First-principles data

tetragonal V3CrC4 in P4/mmm
functional: DFT (r2SCAN)
ΔE_f: -0.38 eV/atom

Hf6Ga2C in P4/mmm
functional: BEEF-vdW
ΔE_f: -0.36 eV/atom

monoclinic Ti2CdBr4 in C2/m
functional: SOGGA
ΔE_f: -1.01 eV/atom

MgZn4SeTe4 in R3m
functional: DFT-PBEsol
ΔE_f: -0.50 eV/atom

Mn5Ni in Amm2
functional: SevenNet-0 (machine-learned potential)
ΔE_f: 0.02 eV/atom

orthorhombic lithium nitridoferrate(II) in Immm
functional: MACE-MPA-0 (machine-learned potential)
ΔE_f: -0.31 eV/atom

triclinic ordered LuTa0.5Nb0.5O4 in P-1
functional: DFT (r2SCAN)
ΔE_f: -3.51 eV/atom

rhombohedral CaNiBr6 in R-3
functional: DFT-PBEsol
ΔE_f: -0.95 eV/atom